First-principles data

optB88-vdW//r2SCAN+rVV10 predicts that the reaction O-H* + SiHCl3 → O-SiCl3* + H2 on OH-terminated amorphous SiO2 (4.1 OH nm⁻²) (1.45 nm² cell) (remark: r2SCAN+rVV10 missed its lab check on barriers; one patch of a glass that a learned potential made; the slab has a lower form) has an Ea from the adsorbed state of 1.41 eV and a transition-state level, with the zero of energy at the separated reactants of 0.59 eV. rev-vdW-DF2//r2SCAN+rVV10 predicts that the reaction H* + H* → H2(g) (recombinative desorption) at the two atoms of one dimer (Si-H and Si-H) on otherwise clean Si(001)-2x1 strained in plane by −1.5% (2.29 nm² cell) (remark: r2SCAN+rVV10 missed its lab check on barriers) has a forward activation energy of 2.31 eV and an activation energy of the reverse reaction starting from the adsorbed products of 0.60 eV. HSE06-D3(BJ)//r2SCAN+rVV10 predicts that the reaction Cl* + H* → HCl(g) (recombinative desorption) at neighbouring atoms of two dimers in one row (Si-Cl and Ge-H) on otherwise uncovered Si0.75Ge0.25(001)-2×1, commensurate with the silicon lattice at −1.0% strain (2.36 nm² cell) (remark: r2SCAN+rVV10 missed its lab check on barriers; no saddle was found; one random arrangement of the alloy) has a forward activation energy of 2.10 eV. HSE06-D3(BJ)//r2SCAN+rVV10 predicts that the reaction PH* → P* + H* (decomposition of an adsorbed fragment; the group's H moves to a surface Ge atom that is two bonds from its site) bridging the two atoms of one dimer (Ge and Ge) on otherwise clean silicon (001)-(2×1) surface whose top atomic layer is germanium (2.36 nm² cell) (remark: r2SCAN+rVV10 missed its lab check on barriers) has a forward activation energy of 1.59 eV and a reverse reaction barrier of 1.12 eV. RPBE//r2SCAN+rVV10 gives the reaction O-ZnEt* + O3 → O-Zn(CH2CH2-OOOH)* (oxidant's insertion; following O-H* + ZnEt2 → O-ZnEt* + C2H6; the grafted Zn is bonded to one O and one OH of the surface) on hydroxylated wurtzite ZnO(0001), with 5.6 bridging OH per nm² (1.08 nm² cell) (remark: not checked against measurements; a higher saddle may lie on the way; a spin crossing wasn't calculated; an electron probably moves on adsorption; its electronic state is in doubt; one determinant describes ozone poorly; the polar slab has an unscreened field; the surface has already gained unpaired spins) an activation barrier from the adsorbed state of 0.62 eV. RPBE//r2SCAN+rVV10 gives the etch step *RuO3 + *O → RuO4(g) (the Ru is an adatom, and takes O from the terrace) on Ru(0001) whose terrace holds 8.9 O atoms per nm² (1.01 nm² cell) (remark: not checked against measurements; a higher saddle may lie on the way; a lower path may exist) a barrier height of 1.11 eV, an Ea,rev (from the adsorbed products) of 0.07 eV and a max_(i<j) (Ej − Ei) along the reaction path, including desorption of 2.22 eV. HSE06-D3(BJ)//r2SCAN+rVV10 predicts that the reaction MoOCl4 → MoOCl3* + Cl* on Cu2O(100) with 5.6×10¹⁴ cm⁻² bridging OH (copper native oxide model) (1.43 nm² cell) (remark: r2SCAN+rVV10 missed its lab check on barriers; a spin crossing wasn't calculated; an electron probably moves on adsorption; its electronic state is in doubt) has an Ea from the adsorbed state of 0.62 eV. r2SCAN+rVV10 gives the reaction O-H* + Mo(PhEt)2 → O-Mo(PhEt)(PhEt·H)* (Mo(PhEt)2 = bis(ethylbenzene)molybdenum) at a full inhibitor layer of (dimethylamino)trimethylsilane (bound by SiMe3(NMe2) + H* → SiC3H9* + C2H7N; 2.7 per nm²) on OH-terminated amorphous Al2O3 (7.2 OH nm⁻²) (1.11 nm² cell) (remark: not checked against measurements; a spectator ligand has slipped on or left its metal; crowded by its periodic images; one patch of a glass that a learned potential made; the slab has a lower form) an Ea from the adsorbed state of 4.33 eV. RPBE//r2SCAN+rVV10 predicts that the reaction SiH2Cl2(g) → SiH2Cl* + Cl* (dissociative adsorption) at the two atoms of one dimer (bare Si and bare Si) on otherwise hydrogen-terminated silicon (001)-(2×1) with one phosphorus atom just below the adsorption site (2.36 nm² cell) (remark: r2SCAN+rVV10 missed its lab check on barriers; a lower path may exist) has an activation barrier from the adsorbed state of 0.44 eV, a ΔE‡ measured from the infinitely separated reactants of 0.65 eV, an Ea,rev (from an intermediate) of 1.31 eV and an overall reaction barrier, maximum energy rise from any state to a subsequent state of 0.65 eV. RPBE//r2SCAN+rVV10 gives the etch step *TiF2 + *O + HF(g) + H2O(g) → *TiF2-F + *O-H + H2O(g) (HF splitting its H-F bond over TiF2 and O, with H2O as the proton's relay) on fluorinated anatase TiO2(101), with 5.2 terminal F and 5.2 bridging F per nm² (1.16 nm² cell) (remark: not checked against measurements; a higher saddle may lie on the way; the saddle covers only a later part of the step) an intrinsic activation energy (relative to the adsorbed reactant) of 1.17 eV, a relative energy of the transition state, with the separated reactants as zero of 1.19 eV and a max_(i<j) (Ej − Ei) along the reaction path, including desorption of 1.29 eV. HSE06-D3(BJ)//r2SCAN+rVV10 predicts that the reaction Hf-N-H* + SiH2Cl2 → Hf-N-SiH2Cl* + HCl (next cycle's ligand exchange; following N-H* + HfCl4 → N-HfCl3* + HCl and then N-HfCl3* + NH3 → N-HfCl2(NH2)* + HCl and then N-HfCl2(NH2)* + NH3 → N-HfCl(NH2)2* + HCl and then N-HfCl(NH2)2* + NH3 → N-Hf(NH2)3* + HCl; the grafted Hf is bonded to one N and two NH2 of the surface) on β-Si3N4 (0001) surface with NH2 and NH densities of 6.0 and 6.0 nm⁻², respectively (1.50 nm² cell) (remark: r2SCAN+rVV10 missed its lab check on barriers; a barrierless path may exist; other bonds change too; the saddle covers only part of the step) has an activation barrier from the adsorbed state of 0.78 eV, a ΔE‡ measured from the infinitely separated reactants of -1.13 eV, an activation energy of the reverse reaction starting from the adsorbed products of 0.17 eV and a ΔE‡_overall, largest rise from any state to a subsequent one, desorption step included of 1.68 eV. rev-vdW-DF2//r2SCAN+rVV10 gives the reaction O-H* + MoO2Cl2 → O-MoO2Cl* + HCl (first ligand exchange) on 4H-SiC(0001), with one OH on each top Si atom (0.98 nm² cell) (remark: r2SCAN+rVV10 missed its lab check on barriers; a higher saddle may lie on the way; on the hexagonally stacked one of this polytype's two terraces) an activation barrier from the adsorbed state of 0.73 eV, a ΔE‡ measured from the infinitely separated reactants of 0.40 eV, an activation energy of the reverse reaction starting from the adsorbed products of 0.84 eV and a ΔE‡_overall, largest rise from any state to a subsequent one, desorption step included of 0.73 eV. HSE06-D3(BJ)//r2SCAN+rVV10 gives the reaction C4H4N* + H* → pyrrole at a full inhibitor layer of pyrrole (bound by pyrrole + OH* → C4H4N* + H2O; 3.3 per nm²) on OH-terminated amorphous HfO2 (6.7 OH nm⁻²) (1.19 nm² cell) (remark: r2SCAN+rVV10 missed its lab check on layers' densities and losses; one patch of a glass that a learned potential made) a barrier height of 0.59 eV, an energy change of reaction, with the products still adsorbed of 0.31 eV, a reaction energy to the separated products of 1.07 eV and a byproduct desorption energy, E_des of 0.77 eV. optB88-vdW//r2SCAN+rVV10 gives the reaction aniline → C6H6N* + H* (by C-H scission) on clean (111) facet of Ir (1.02 nm² cell) (remark: r2SCAN+rVV10 missed its lab check on barriers) an Ea from the adsorbed state of 1.33 eV and a transition-state level, with the zero of energy at the separated reactants of -0.80 eV. HSE06-D3(BJ)//r2SCAN+rVV10 gives the reaction Mg(C5H5)2(g) + NH2* → NH(MgC5H5)* + C5H6(g) (exchange with a surface group; the two bonds swap partners) at a surface Ga atom on H-terminated Al0.25Ga0.75N(0001) apart from the reaction site (H on three top atoms in four, a neighbouring Ga bears H, 1.04 nm² cell) (remark: not checked against measurements; a higher saddle may lie on the way; one random arrangement of the alloy; the saddle covers only a later part of the step; the surface rearranged as it relaxed) an energy barrier measured from the start of the path of 2.12 eV, a ΔE‡ measured from the infinitely separated reactants of 0.04 eV and an activation energy of the reverse reaction starting from the adsorbed products of 0.62 eV. RPBE//r2SCAN+rVV10 predicts that the reaction Pb (adatom) + Si (top layer) → Pb (top layer) + Si (adatom) (an adatom's exchange into the top layer) on clean Si(001)-2×1, strained by −3.0% in its plane (2.22 nm² cell) (remark: not checked against measurements; a structure isn't fully relaxed) has a forward activation energy of 1.37 eV and a reverse reaction barrier of 0.89 eV.